Computed values

| compound | case | functional | nearest-neighbour distance from adsorbate Ru to surface Ru [Å] | d(C_ads–Ru_surf), shortest [Å] | longest Ru-C bond length in the adsorbate [Å] | d_max(C-C) within the adsorbate [Å] |
|---|---|---|---|---|---|---|
| Ru(cyclo[CCHCHCHCHCH])(chd) adsorbed on Ru(0001) precovered with 2.5 CN per nm² | 1.59 nm² cell, chd: 1,3-cyclohexadiene | rev-vdW-DF2 | 2.64 | 2.18 | 2.39 | 1.54 |